Simulation summary

[r²SCAN] NaYS₂ [No. 12]: magnetic moment per atom = 0.00 μB per atom
[r²SCAN] NiMnTiO₄ [No. 74]: magnetic moment per atom = 0.43 μB per atom
[r2SCAN+U] Co₃TiO₅ [No. 5]: magnetic moment per atom = 0.67 μB per atom
[r2SCAN+D4] C₃O₃N₃Cl₃ [No. 1]: magnetic moment per atom = 0.00 μB per atom
[r2SCAN+rVV10] gamma-In₂Se₃: magnetic moment per atom = 0.00 μB per atom
[r²SCAN] NaYF4 [P3]: magnetic moment per atom = 0.00 μB per atom
[r²SCAN] LaNiSb₂ [No. 129]: magnetic moment per atom = 0.00 μB per atom
[r²SCAN] Y2Co12Ni5 [C2/m]: magnetic moment per atom = 1.21 μB per atom
[GGA-PBEsol] Zr3Co [Pnma]: magnetic moment per atom = 0.00 μB per atom
[HSE] LuGeSbO₆ [No. 149]: magnetic moment per atom = 0.00 μB per atom
[r2SCAN+rVV10] Be₉B₂C₄ [No. 160]: magnetic moment per atom = 0.00 μB per atom
[r²SCAN] LiMn₂Ge [No. 225]: magnetic moment per atom = 0.00 μB per atom
[r2SCAN+U] Li₄Fe₅MoO₁₀ [No. 2] (remark: the magnetic order is undecided): magnetic moment per atom = 1.00 μB per atom
[HSEsol] ThSe2 [Pnma]: magnetic moment per atom = 0.00 μB per atom
[r²SCAN] CaCuO(PO₄) [No. 15] (remark: the magnetic order is undecided): magnetic moment per atom = 0.10 μB per atom
[GGA-PBE] Sr₂SeI₂ [No. 164]: magnetic moment per atom = 0.00 μB per atom